cooperite (PtS), (001) surface plane, outermost layer half a layer of Pt, subsurface S, from the bulk band edges
functional: HSE06
ionization potential: 6.48 eV

sulvanite Cu3NbS4
functional: r2SCAN
calculated band gap: 1.83 eV

SrZrSi2O7 (P2_1/c, no. 14), (010) surface plane, outermost layer SrZr, subsurface O, from the bulk band edges
functional: HSE06
electron affinity: -0.50 eV

Ca5CuO6 (C2/m, no. 12), (111) surface plane, outermost layer Ca2O2, subsurface CaCuO2
functional: r2SCAN
tensile surface stress averaged over directions: 1.5 N/m

Sr2Ag3Au (Cm), (001) surface, ending in Ag over Ag and Sr
functional: r2SCAN
work function: 3.34 eV

alpha-VO(SO4), (001) surface plane, outermost layer O, subsurface 4 O, from the bulk band edges
functional: r²SCAN+U+rVV10
electron affinity: 5.30 eV

Cu4Zr7S16 (R3m, no. 160), F_{S}, site 9b at 0.17 0.83 0.26
functional: HSE06
transition level above valence band (+1/0): 1.09 eV
transition level below conduction band (+1/0): 0.00 eV

WMoS4 (Amm2, no. 38), F_{S}, site 4d at 0 0.12 0.33, in the growth that favours it most
functional: r²SCAN+rVV10 with HSE06 band edges
formation energy with Fermi level in mid gap: 1.49 eV